Computed values

formula  symmetry  system  theory  remark  specific surface energy [J/m²]
RuRh4  I4/m  (001) surface, 5.7 Å film  mBEEF  doubtful: it includes the strain energy of another functional's geometry  2.63
(10-10)-oriented hexagonal Sn2Ga3CoLa3 surface  P-62m, #189  film thickness 19.2 Å  r2SCAN meta-GGA  -  0.76
(001)-oriented orthorhombic yttrium(III) telluride surface  Fddd, #70  film thickness 19.3 Å  vdW-DF3-opt2  doubtful: it includes the strain energy of another functional's geometry  0.50
(010)-oriented orthorhombic Ru2LaB2 surface  Fddd, #70  film thickness 4.5 Å  PET-OMAD-S (machine-learned potential)  -  1.70